Simulation summary

We ran r2SCAN+U, quasi-harmonic to first order on pyrophanite (MnTiO3) [R-3] and found that its average linear thermal expansion coefficient at room temperature (r2SCAN+U) is 8.4 ×10⁻⁶ K⁻¹, its average linear CTE (300–1000 K, r2SCAN+U) is 9.7 ×10⁻⁶ K⁻¹, its average Grüneisen parameter at room temperature (r2SCAN+U) is 1.45 and its r2SCAN+U thermal pressure coefficient at room temperature is 4.23 MPa/K.